Formula, Space group, Case, Method, Remark, Result
C₄H₈N₂O₂Se, "P1̄, triclinic", at 4.5 GPa, HSE06+D3, -, longest distance from C to its first shell of neighbours 1.394 Å; change in volume -17.73 %
GeSiO₃, "Pm3̄m, cubic", -, mBJ, -, median energy of the optical transitions 7.114 eV
MnPd2PtNi4, P4/mmm, -, HSE06 hybrid DFT, -, density of states within about 0.2 eV of the Fermi level 0.292 states/eV per atom; spin polarisation near the Fermi level -8.27 %; shear modulus (Hill average) 66.64 GPa; Young's modulus (Hill average) 172.6 GPa; elastic constant C11 191.4 GPa; elastic constant C12 127.0 GPa
Co₇Ru₅, "P3m1, trigonal", -, DFT-LDA, -, density of states within about 0.4 eV of the Fermi level 1.232 states/eV per atom; spin polarisation near the Fermi level -12.71 %; largest spin moment on one atom 1.560 μB
GaMgSiN₃, "Cc, monoclinic", "under biaxial strain of +2% in the (001) plane, other dimensions fixed", GLLB-SC, -, calculated smallest direct gap 5.333 eV
Al₃Ga₃In₂As₈, "P3m1, trigonal", under biaxial strain of -2.4% in the (101̄0) plane, PET-OMat-S (machine-learned potential), -, volume 24.3 Å³/atom
Co₃NbGe₂, "P4/mmm, tetragonal", -, DFT (PBEsol), -, magnetic moment 0.18 μB/atom
AgAuSi₄P₄, "P2/c, monoclinic", -, DFT (PBEsol), -, density of states within about 0.4 eV of the Fermi level 0.200 states/eV per atom
NiHfSr₂O₆, "P4/mmm, tetragonal", "P4/mmm site ordering, fraction of unlike pairs = 67%", PBEsol+DMFT, -, largest lasting moment of a d shell in the paramagnet 0.072 μB; largest instantaneous moment of a d shell 1.196 μB
Na₂KAsO₄, "I4̄2m, tetragonal", -, rMS-RPBEl, -, formation energy -1.63 eV/atom
C₆H₄S₄, "P2₁/c, monoclinic", at 4.5 GPa, r²SCAN+D3(BJ), without LO-TO splitting, highest zone-center phonon 3259 cm-1
Hf4ZrSnN8, Amm2, "+2.4% uniaxial strain along [010], other dimensions held", TASK, -, calculated band gap 0.93 eV
PbGe₇SeTe₇, "Cm, monoclinic", uniaxially strained by -3% along [100], SevenNet-0 (machine-learned potential), -, volume 29.0 Å³/atom
Ni₂Mo₃Nb₃, "P4mm, tetragonal", -, DFT-LDA, -, formation energy 0.03 eV/atom
La₅CSe₄, "I4, tetragonal", -, DFT (PBEsol), -, elastic constant C33 165.1 GPa; elastic constant C44 25.66 GPa; Poisson's ratio (Hill average) 0.277; longitudinal speed of sound in a polycrystal 4.452 km/s; transverse speed of sound in a polycrystal 2.471 km/s; elastic Debye temperature 276.5 K
Co₂NbSi, "Fm3̄m, cubic", -, DFT (PBEsol), -, formation energy -0.42 eV/atom
FeAgS₂, "P6₃/mmc, hexagonal", -, PBEsol+SOC, -, "largest spin moment on one atom 0.899 μB; largest orbital moment on one atom, in size 0.146 μB"
Sn₅Ge₃O₈, "I4mm, tetragonal", -, r2SCAN meta-GGA, -, formation energy -1.27 eV/atom
C₄H₁₂AgN₂O₆, "C2/c, monoclinic", -, HSE06+D3(BJ), -, calculated band gap 0.00 eV
CeSF, "P4/nmm, tetragonal", -, DFT-LDA, doubtful: it includes the strain energy of another functional's geometry, formation energy -3.08 eV/atom
SrMg2Ag4, I4/mmm, -, DFT (PBEsol), doubtful, density of states within about 0.2 eV of the Fermi level 0.337 states/eV per atom
ZnBa₂AsSb, "Cmc2₁, orthorhombic", -, DFT (PBEsol), -, formation energy -0.90 eV/atom
CuCsBr₃, "I4/mmm, tetragonal", -, DFT (PBEsol), -, formation energy -1.08 eV/atom
ScAgO2, P63/mmc, -, r2SCAN meta-GGA, -, electron effective mass 0.59 m_e